Calculated properties

When RhSnRuO6 (P42nm) is calculated with hybrid DFT (HSE06), the electronic permittivity is 8.77, the refractive index is 2.96, the birefringence is 0.027, the reflectance below the gap is 0.245 and the electronic polarisability is 17.1 Å³ per formula unit.

When Al5BO9 (Cmc21) is calculated with hybrid DFT (HSE06), the electronic permittivity is 2.54, the refractive index is 1.59, the birefringence is 0.024, the reflectance below the gap is 0.052 and the electronic polarisability is 13.3 Å³ per formula unit.

We ran r²SCAN+U and HSE06 on K2NiF4-type NiO4Pr2 and found that its electronic permittivity is 4.67, its ionic permittivity is 33.1, its refractive index is 2.16, its birefringence is 0.100, its reflectance below the gap is 0.135 and its electronic polarisability is 12.1 Å³ per formula unit.

When RbLiCrO4 (P31c) is calculated with DFT (r2SCAN), the electronic permittivity is 2.69, the ionic permittivity is 3.00, the refractive index is 1.64, the birefringence is 0.010, the reflectance below the gap is 0.059 and the electronic polarisability is 9.85 Å³ per formula unit.

We ran r²SCAN and r²SCAN+rVV10 on Zn2TeSe (P3m1) and found that its electronic permittivity is 7.07, its ionic permittivity is 2.77, its refractive index is 2.66, its birefringence is 0.031, its reflectance below the gap is 0.206 and its electronic polarisability is 16.1 Å³ per formula unit.

When Ba2InS5Sc (Cmc21) is calculated with r²SCAN and r²SCAN+rVV10, the electronic permittivity is 5.54, the ionic permittivity is 8.41, the refractive index is 2.35, the birefringence is 0.092, the reflectance below the gap is 0.163 and the electronic polarisability is 33.0 Å³ per formula unit.

We ran hybrid DFT (HSE06) on rhombohedral N3Na and found that its electronic permittivity is 2.27, its refractive index is 1.51, its birefringence is 0.413, its reflectance below the gap is 0.041 and its electronic polarisability is 4.08 Å³ per formula unit. Measurements on it find an electronic permittivity of 2.2, a refractive index of 1.38 (in the basal plane) and a size of the birefringence of 0.36 (at 589 nm).

When CdMg5O6 (C2/m) is calculated with DFT (r2SCAN), the electronic permittivity is 3.35, the ionic permittivity is 9.28, the refractive index is 1.83, the birefringence is 0.005, the reflectance below the gap is 0.086 and the electronic polarisability is 12.6 Å³ per formula unit.